Calculated properties

Compound; Symmetry; System; Method; Average DOS within approximately ±0.4 eV of the Fermi level [states/eV per atom]
CeIrSi; No. 109; -; HSE12s; 0.789
BaSrCaIn2Sb4; Cm; 1 + 1 superlattice; TPSS; 0.229